First-principles data

Q: What does r²SCAN give for BeSiO3 in No. 73?
A: The crystal density is 2.64 g cm⁻³, the ΔE vs. competing phases is 45 meV/atom and the cohesive energy (E_coh) is 6.37 eV atom⁻¹.

Q: What does r²SCAN give for BaBeF4 in No. 88?
A: The crystal density is 4.40 g cm⁻³, the ΔE vs. competing phases is 36 meV/atom and the cohesive energy (E_coh) is 5.46 eV atom⁻¹.